Task: estimate the r2SCAN meta-GGA result for the (3 1 1) surface of RhPtBe2 (space group Fm-3m, cubic).
Answer: vacuum work function 4.59 eV

Q: What does r2SCAN meta-GGA give for Fe3Al8 (space group C2/c)?
A: The signed spin polarisation of the current (majority +, minority −) is 0.00 %, the minimum directional plasma frequency is 1.18 eV, the intraband plasma frequency maximised over crystal directions is 1.66 eV, the ρλ product is 57.4 10⁻¹⁶ Ω m², the resistivity times electron mean free path along the axis where the product is smallest is 45.7 10⁻¹⁶ Ω m² and the product of bulk resistivity and mean free path along the least favourable axis is 79.8 10⁻¹⁶ Ω m².

Task: estimate the r2SCAN+U+rVV10 result for BaNi4O8 (space group R-3m).
Answer: formation energy from the elements -1.22 eV atom⁻¹

Q: What does r2SCAN+rVV10 give for Ag3SeF2 (space group Immm)?
A: The mass density is 7.44 g/cm3, the E_hull (compound itself excluded from the hull) is -6 meV/atom, the E_coh is 3.18 eV atom⁻¹ and the electronic DOS g(E_F) is 0.24 per eV per atom.